Q: What does optB88-vdW//r²SCAN+rVV10 give for the reaction Ta(NtBu)(NMe2)3 → Ta(NtBu)(NMe2)2* + NMe2* (Ta(NtBu)(NMe2)3 = (tert-butylimido)tris(dimethylamido)tantalum) at a full inhibitor layer of aniline (bound by aniline → C6H6N* + ½ H2; 2.7 per nm²), less one molecule per cell, on bare W(110) (1.48 nm² cell) (remark: not checked against measurements; its electronic state is in doubt)?
A: The activation barrier (from the adsorbed state) is 1.13 eV.

Task: estimate the optB88-vdW//r²SCAN+rVV10 result for the reaction C4H9S* + H2 → BuSH + H* at a full inhibitor layer of butanethiol (bound by BuSH → C4H9S* + ½ H2; 5.4 per nm²) on bare Pt(111) (1.67 nm² cell) (remark: r2SCAN+rVV10 missed its lab check on layers' densities and losses; a lower path may exist; the reference surface relaxed to a lower form).
Answer: activation barrier (from the adsorbed state) 0.88 eV, transition-state energy (relative to the separated reactants) 0.83 eV and largest barrier from a minimum on the path itself 0.61 eV